Computed values

the (101) AuCa4Zn surface in No. 123 (10.5 Å film) was studied in optB88-vdW, where its vacuum work function equals 2.8 eV.
The (010) surface of Ag2Te2S in C2/m (8.5 Å film) was studied in hybrid DFT (HSE06), where its calculated band gap equals 0.0 eV.
the (100) AgAu4Pd4 surface in No. 139 (16.9 Å film) was studied in r²SCAN+SOC, where its vacuum work function equals 5.0 eV.
Within hybrid DFT (HSE06), O at the F position (OF) in F6KP in No. 148 (16.7% O) is found to have a calculated largest eigenvalue gap in the neighborhood of the Fermi level of 4.408 eV, a calculated ε(lowest unoccupied) − ε(highest occupied) of 3.679 eV, a net spin magnetisation per cell of 1 Bohr magnetons and a largest single-site spin moment (m_max) of 0.757 Bohr magnetons.